Calculated properties

When layered hexagonal (held flat) AlN with Y on 8.33% of the cation sites (clamped to the wurtzite phase's (0001) plane at +2% biaxial strain, one quasi-random Al44Y4N48 cell) is calculated with DFT (PBEsol) (remark: not checked against measurements), the lattice constant a is 3.238 Å and the lattice constant c is 4.400 Å.
When the reaction Ti-O + H2S → Ti-SH + H-O of one molecule with one Ti-O bond in vitreous TiO₂ (TS, one representative scissile bond (originally 1.96 Å), attacked Ti centre bound to 6 O, leaving-group O bound to 3 Ti at 99° and 102° to the scissile bond) is calculated with r2SCAN+rVV10 (remark: a learned potential made the glass; other bonds change too; the attacked bond doesn't fully break), the Bader charge of the attacked Ti is 2.26 e, the Bader charge of the leaving O is -1.16 e, the Bader charge of the molecule's S is -0.20 e and the Bader charge of the transferred H is 0.33 e.
We ran DD-r2SCAN on Zn(In)-Zr(In) in bixbyite indium(III) oxide (Ia3̄) (most stable configuration of each charge state) (remark: the supercell may bias an open shell's anisotropy; not checked against measurements) and found that its lowest principal value of the elastic dipole (positive if it expands the crystal) (charge +1, Fermi level at the valence band top) is -4.5 eV, its middle principal value of the elastic dipole (positive if it expands the crystal) (charge +1, Fermi level at the valence band top) is -3.2 eV and its highest principal value of the elastic dipole (positive if it expands the crystal) (charge +1, Fermi level at the valence band top) is -1.5 eV.
When the transition state of the gas-phase ligand exchange CoCp2 + Al(CH3)3 → Co(CH3)Cp + Al(CH3)2Cp (doublet path, step 2 of 2) is calculated with ωB97X-V (remark: spin-contaminated), the Co-C distance (bond that the reaction breaks) is 2.28 Å, the Co-C Mayer bond order (bond that the reaction breaks) is 0.82, the Al-C distance (bond that the reaction breaks) is 3.05 Å, the Al-C Mayer bond order (bond that the reaction breaks) is 0.09, the Co-C distance (bond that the reaction forms) is 1.95 Å and the Co-C Mayer bond order (bond that the reaction forms) is 0.98.
We ran RPBE//r2SCAN+rVV10 on the etch step H2O2(g) → H2O (near the surface, with no covalent bond to it) + O (on the site's neighbour Si and a further C), with the surface's Si-C parted (the first reaction of H2O2 near the C-Si back bond of (*Si)3CH) on 4H-SiC(000-1), with one H on each top C atom (0.98 nm² cell) (remark: not checked against measurements; on the hexagonally stacked one of this polytype's two terraces) and found that its adsorption energy before reaction (negative if bound) is 0.11 eV and its reaction energy (from the separated reactants to the product) is -1.31 eV.
When a bilayer of WSSe (Se-W-S from the bottom) on WSSe (S-W-Se from the bottom) midway between AbA BcB and AbA CaC stacking (at +2% biaxial strain, sites lettered from the bottom, anions in capitals) is calculated with rev-vdW-DF2 (remark: not checked against measurements; sensitive to the choice of valence shells), the energy relative to AbA BcB stacking is 15.82 meV per unit cell and the interlayer spacing between the facing atomic planes is 3.321 Å.
We ran HSE06 on r2SCAN geometries on an O atom (bonded to 1 In, 1 Ga and 2 Zn; 3.21 Å from the defect) at an O vacancy holding one H (charge +1; as H on metal; the missing O was bonded to 2 In and 1 Ga; nearest metals In at 2.0 Å, Ga at 2.0 Å, In at 2.1 Å, Ga at 3.2 Å and Zn at 3.6 Å) in non-crystalline In–Ga–Zn oxide with [In]:[Ga]:[Zn] = 2:1:2 (remark: such values missed their lab check; a learned potential made the glass; includes a lasting rearrangement of the glass) and found that its quadrupole coupling C_Q of ¹⁷O is 2.52 MHz.
When an N atom (in C4H13N2OSn; bonded to 2 C and Sn, and to Zn of the surface) of the adsorbed product of the step O-Sn(NMe2)3* + H2O → O-Sn(NMe2)2(OH)* + HNMe2 (earlier: Sn(NMe2)4 binds at O-H and loses NMe2 as HNMe2) on hydroxylated wurtzite ZnO(0001) (5.6 bridging OH/nm²) (0.92 nm⁻² coverage) is calculated with PBEsol ΔSCF on r2SCAN+rVV10 geometries (remark: not checked against measurements; the slab has an unscreened polarization field; the product may have lower forms), the core-level N 1s binding-energy shift (relative to N bonded to 2 C and Sn in gaseous Sn(NMe2)4) is -1.91 eV.